DFT results

Task: estimate the r2SCAN+rVV10 result for monoclinic CuPdBr4 [No. 12].
Answer: energy above hull 27 meV/atom, cohesive energy 2.80 eV/atom and density 5.12 g/cm³

Task: estimate the DFT-r2SCAN result for orthorhombic Y6Ru2In [No. 71].
Answer: unscreened plasma energy of free electrons 1.57 eV, least unscreened plasma energy over polarisations 1.38 eV, lowest plasmon 12.21 eV, sunlight absorbed by an opaque piece 43 %, daylight through a 10 nm film 22 % and width of hyperbolic range 0.00 eV

Q: What does DFT-r2SCAN give for orthorhombic CuAuIn2 [No. 38]?
A: The volume is 19.4 Å³/atom.

Task: estimate the r2SCAN+rVV10 result for monoclinic Rb2CaCe2S6 [No. 12].
Answer: formation energy -1.99 eV/atom

Q: What does r2SCAN+U give for triclinic MgFe(CO3)2 [No. 2]?
A: The elastic constant (C11) is 267 GPa, the elastic constant (C12) is 87.7 GPa, the elastic constant (C13) is 71.4 GPa, the elastic constant (C22) is 250 GPa, the elastic constant (C23) is 72.5 GPa and the elastic constant (C33) is 151 GPa.

Q: What does DFT-r2SCAN give for orthorhombic SiS2 (silicon disulfide) [No. 24]?
A: The mean Bader basin volume (Si) is 6.0 Å³ and the mean Bader basin volume (S) is 29.4 Å³.

Q: What does r2SCAN+rVV10 shifted to the HSE06 gap give for monoclinic C4HClN2S2 [No. 14]?
A: The calculated onset above band gap is 0.01 eV, the onset of direct absorption at 10 per μm is 2.44 eV, the direct absorption at 589 nm is 0.00 per μm and the efficiency of an ideal solar cell 0.5 μm thick by direct absorption is 15.4 %.

Task: estimate the r2SCAN+rVV10 shifted to the HSE06 gap result for monoclinic SmTbBr3 [No. 12].
Answer: refractive index at 589 nm (perpendicular to the bc plane) 1.95, refractive index at 589 nm (along c) 2.53 and refractive index at 589 nm (along b) 2.54